1. (2×1) Ge(100) with one hydrogen atom chemisorbed on each atom of the surface dimers, etch step (*Ge)2(*GeH)GeH + HF(g) + H2O(g) → (*Ge)2GeHF + *GeH2 + H2O(g) (HF breaking the Ge-Ge dimer bond, with H2O as the proton's relay), periodic slab with a lateral area of 1.28 nm²: transition-state theory on HSE06-D3(BJ)//r2SCAN+rVV10 (remark: r2SCAN+rVV10 missed its lab check on barriers) log₁₀ of the surface reaction rate constant k (s⁻¹) from the adsorbed state at 25 °C -13.0, log₁₀ of the surface reaction rate constant k (s⁻¹) from the adsorbed state at 250 °C -2.0, log₁₀ of the surface reaction rate constant k (s⁻¹) from the adsorbed state at 600 °C 3.8
2. Ru$_2$Al$_3$ (space group I4/mmm, no. 139), Ir diffusion by exchange with a vacancy, on the Al sublattice, in a pair with one Al vacancy: RPBE on r2SCAN geometries (remark: not checked against measurements; the host rearranges differently round the pair and the lone vacancy; in the lowest pair an atom of Ru has filled the Al vacancy and left its own site empty) binding energy of the solute–vacancy pair (positive values mean binding) 0.75 eV
3. cubic diamond (C), Ge$_{C}$-B$_{C}$ pair, charge 0, spin 1/2, about C3v symmetry, nucleus: C with 4 C at 1.53 to 1.54 Å, 3.69 Å from the atom with the most spin, mean of 3 alike: r2SCAN on HSE06 geometries spin-up minus spin-down electron count in the atom's Voronoi cell 0.013 electrons
4. BH3 adsorbed on Ir(111) precovered with 7.8 Cl per nm², 1.03 nm² cell: r2SCAN+rVV10//rev-vdW-DF2 (remark: the same calculation in rev-vdW-DF2 missed its lab check on clean surfaces; the layer rearranges into a higher form than its reference, and a lower one may exist; the search may have missed a lower arrangement of the layer) adsorption energy, with more negative values meaning stronger binding -2.07 eV, weakening of adsorption relative to the clean surface (positive if weaker) 1.15 eV
5. AlCl3 adsorbed on Al/Co-terminated CoAl(110) precovered with 6.6 Cl per nm², 0.91 nm² cell: optB88-vdW//rev-vdW-DF2 (remark: the same calculation in rev-vdW-DF2 missed its lab check on clean surfaces; the layer rearranges into a higher form than its reference, and a lower one may exist; an adsorbed state may be short-lived; it may split as it lands) weakening of adsorption relative to the clean surface (positive if weaker) 0.98 eV
6. gaseous IrBr3, name: iridium tribromide: G0W0@ωB97X-D3(BJ)//ωB97X-D3(BJ) (remark: not checked against measurements) vertical ionization energy from occupied level 13 (counted from the HOMO, degenerate levels as one) 12.3 eV, vertical ionization energy from occupied level 14 (counted from the HOMO, degenerate levels as one) 12.9 eV, vertical ionization energy from occupied level 15 (counted from the HOMO, degenerate levels as one) 13.2 eV, vertical ionization energy from occupied level 16 (counted from the HOMO, degenerate levels as one) 13.4 eV, vertical ionization energy from occupied level 17 (counted from the HOMO, degenerate levels as one) 13.7 eV, vertical ionization energy from occupied level 18 (counted from the HOMO, degenerate levels as one) 14.2 eV
7. Zr_i in amorphous Ti$_{38}$B$_{25}$N$_{37}$, atom relaxed after insertion at the largest voids, unweighted mean over sites: PBEsol on r2SCAN geometries (remark: not checked against measurements; a learned potential made the glass) solution energy relative to bulk Zr -1.67 eV
8. conversion of the adsorbates Al(CH$_3$CH(CH$_2$)CH$_3$)3Cl and RuCl(CO)$_3$ into the adsorbates Al(CH$_3$CH(CH$_2$)CH$_3$)2Cl and Ru(CH$_3$CH(CH$_2$)CH$_3$)Cl(CO)$_3$ on RuAl(110) terminated by a mixed Al–Ru layer: harmonic transition-state theory on r2SCAN+rVV10//rev-vdW-DF2 (remark: the same calculation in rev-vdW-DF2 missed its lab check on barriers; a ligand is bound by another atom than usual; a much lower path may exist; the slab's lower magnetic state isn't used) log₁₀(k_−1/s⁻¹), reverse step, per site with θ = 1 for each reacting adsorbate, T = 300 °C -15.7